First-principles data

AlGaTi2 (Fm-3m); HSE; DOS near EF (about ±0.2 eV): 0.671 states/eV per atom; average Fermi velocity: 4.476 10⁵ m/s
NbWSnP (Imm2); TM; DOS near EF (about ±0.2 eV): 0.267 states/eV per atom; average Fermi velocity: 4.680 10⁵ m/s
Ag2Li6B (Fm-3m), using the Pd6Ag2B cell parameters; optB86b-vdW; DOS near EF (about ±0.2 eV): 0.404 states/eV per atom
AuRhMg4 (P4/mmm); AM05; DOS near EF (about ±0.2 eV): 0.264 states/eV per atom
AlZnLa (Ima2); HSE; DOS near EF (about ±0.2 eV): 0.337 states/eV per atom
AlZn3Pt4 (I4/mmm); WC; DOS near EF (about ±0.2 eV): 0.213 states/eV per atom
InHf3B (Pm-3m); WC; DOS near EF (about ±0.2 eV): 0.501 states/eV per atom
Ti2SiN (R3m); r²SCAN; DOS near EF (about ±0.2 eV): 0.289 states/eV per atom; average Fermi velocity: 5.824 10⁵ m/s; unscreened plasma energy averaged over polarisation directions: 4.812 eV; ωp (basal plane): 5.728 eV; unscreened plasma frequency along c: 1.963 eV; direction-averaged ρλ: 14.21 10⁻¹⁶ Ω m²
AlNiCuHf (P63mc); GGA-PBEsol; DOS near EF (about ±0.2 eV): 0.560 states/eV per atom; Voigt–Reuss–Hill shear modulus: 79.64 GPa; E_VRH: 204.5 GPa; single-crystal elastic constant C11: 271.3 GPa; single-crystal elastic constant C12: 111.9 GPa; single-crystal elastic constant C13: 93.02 GPa
ZrTe (Pnma), on the lattice of TiTe; GGA-PBEsol; DOS near EF (about ±0.2 eV): 0.445 states/eV per atom
Al4Sr (I4/mmm), using the SrMg4 cell parameters; r2SCAN+rVV10; DOS near EF (about ±0.2 eV): 0.546 states/eV per atom
PtTe5 (Cmmm), under 4.5 GPa pressure; HSE; DOS near EF (about ±0.2 eV): 0.234 states/eV per atom
Zr2BS MAX phase; GGA-PBEsol; DOS near EF (about ±0.2 eV): 0.453 states/eV per atom
NbTa3N4 (Pmm2); HSE; DOS near EF (about ±0.2 eV): 0.025 states/eV per atom
WHfO4 (Imm2), on the lattice of WTiO4; HSE; DOS near EF (about ±0.2 eV): 0.203 states/eV per atom
InAuGe (F-43m); optB88-vdW; DOS near EF (about ±0.2 eV): 0.409 states/eV per atom; average Fermi velocity: 8.722 10⁵ m/s
CuNiZr4 (I422); HSE; DOS near EF (about ±0.2 eV): 0.700 states/eV per atom
RhZr2P (Amm2), using the Zr2NiP cell parameters; GGA-PBEsol; DOS near EF (about ±0.2 eV): 0.835 states/eV per atom; average Fermi velocity: 3.205 10⁵ m/s; unscreened plasma energy averaged over polarisation directions: 4.060 eV; direction-averaged ρλ: 10.78 10⁻¹⁶ Ω m²
Ni3Nb (Pm-3n); r2SCAN-L; DOS near EF (about ±0.2 eV): 0.938 states/eV per atom
B19 PtV, uniaxially strained by +1.5% along [001]; HSE; DOS near EF (about ±0.2 eV): 0.780 states/eV per atom; average Fermi velocity: 4.135 10⁵ m/s; total energy per atom referenced to zero strain: 2.879 meV per atom; σ_uniaxial (tensile > 0): 3.609 GPa
Ga2SbSe4 (I4/m), using the Ga2SbS4 cell parameters; HSE; DOS near EF (about ±0.2 eV): 0.534 states/eV per atom
CuCo2Nb3 (P-3m1); GGA-PBEsol; DOS near EF (about ±0.2 eV): 0.836 states/eV per atom; Voigt–Reuss–Hill shear modulus: 54.59 GPa; E_VRH: 150.2 GPa; single-crystal elastic constant C11: 313.8 GPa; single-crystal elastic constant C12: 155.1 GPa; single-crystal elastic constant C13: 134.8 GPa
ZrCo2Ge2 (I4/mmm), +1.6% (110) biaxial strain; r2SCAN-L; DOS near EF (about ±0.2 eV): 0.615 states/eV per atom
HfTi4C4 (I4/m); GGA-PBEsol; DOS near EF (about ±0.2 eV): 0.276 states/eV per atom